DFT results

Formula  System  Functional  Remark  Result
non-crystalline HfO2 with 6.7 F atoms per square nanometre  reaction Hf(HCOO)2* + F* + HCOOH(g) → Hf(HCOO)3* + HF(g) at a top Hf atom (originally bonded to 5 F and 1 O), in-plane supercell area: 1.19 nm2  rev-vdW-DF2//r2SCAN+rVV10  not checked against measurements; a state may be metastable; one patch of a glass that a learned potential made; the surface is metastable, as it has a lower form  reaction energy of the ligand uptake step 0.15 eV
B substituting for S in free-standing monolayer 2H-MoS2  -  r2SCAN+rVV10  a lower bound, as the guest's own compounds aren't counted; not checked against measurements  formation energy E_f of the neutral defect in the Mo-rich limit, relative to alpha-B 2.71 eV; formation energy E_f of the neutral defect in the S-rich limit, relative to alpha-B 4.10 eV
SiCHCH2_ads → CH2CH_ads + Si_ads on aluminum-terminated theta-phase CuAl2(001)  -  r2SCAN+rVV10//rev-vdW-DF2  the same calculation in rev-vdW-DF2 missed its lab check; the surface itself rearranges  Ea from the adsorbed reactant 0.55 eV
amorphous InGaZnO4  O atom (of a hydroxyl; neighbours Zn at 2.00 Å (which has 4 O), Zn at 2.03 Å (4 O), Zn at 2.04 Å (4 O); H at 0.978 Å; 0.98 Å from the defect) at interstitial H (charge +1; as a hydroxyl; nearest metals Zn at 2.3 Å, Zn at 2.6 Å, Zn at 2.6 Å, Zn at 2.7 Å and Ga at 2.8 Å), 1 eV broadening, energy scale calibrated to ZnO's measured peak  LAK with a full core hole on r2SCAN geometries  such values missed their lab check; a learned potential made the glass  rising-edge energy at 0.25 Mb in the O K-edge absorption spectrum 533.76 eV; centre of gravity of the oxygen K-edge X-ray absorption spectrum over 528–548 eV 539.58 eV; O K-edge absorption peak energy (single peak) 538.0 eV
polar orthorhombic (Pca21) ZrO2 with Sr on 3.12% of the cation sites and compensating vacancies on 1.56% of the O sites  ε = +2% (biaxial), (001) film, Zr31SrO63 SQS supercell, uniform P reversal, spacer and polar layers trading places  r2SCAN+rVV10  not checked against measurements; the path passes a structure below both polar states  ΔEsw (switching barrier) 20.8 meV per formula unit
surface decomposition of SiClF3* to SiClF2* + F* on the Si termination of tetragonal-phase MoSi2(112)  -  RPBE//rev-vdW-DF2  not checked against measurements  energy of reaction with all species adsorbed separately -0.98 eV
surface reaction C2H5_ads → CH3_ads + CH2_ads over Ru(10-11)  -  optB88-vdW//rev-vdW-DF2  the same calculation in rev-vdW-DF2 missed its lab check  Ea from the adsorbed reactant 0.94 eV
uncovered (110) face of molybdenum  surface Mo atom (bonded to 10 Mo, and to Br of the adsorbate; level with the adsorbate-free surface's top heavy atom; one of 3 alike) beside reacted HBr (split into Br (on Mo) and H (on Mo)), adsorbate coverage of 0.89 per nm²  PBEsol ΔSCF on r2SCAN+rVV10 geometries  other products may be lower  EB(Mo 3d5/2) (EF = 0, calibrated to one experimental line) 227.71 eV; ΔBE(Mo 3d5/2) vs. the substrate peak -0.18 eV